Computed values

Formula & System & Functional & Height gain of the SiH after 6.51 fs [angstrom] & Height gain of the SiH after 12.6 fs [angstrom] & Height gain of the SiH after 21.88 fs [angstrom] & Height gain of the SiH after 32.69 fs [angstrom] & Height gain of the SiH after 47.35 fs [angstrom] & Height gain of the SiH after 64.85 fs [angstrom] \\
\hline
4H-SiC(0001):H, one H per outermost Si atom & recoil ejection of SiH from the surface, kick 25° from the outward normal at a random open azimuth to the group SiH as a whole, which has 3 Si-C bonds to the surface and whose Si lies 1.49 Å below the highest atom, 0.98 nm² cell at 0 K, one trajectory after a recoil of 14.91 eV & r2SCAN molecular dynamics & 0.57 & 1.02 & 1.56 & 2.02 & 2.52 & 3.02 \\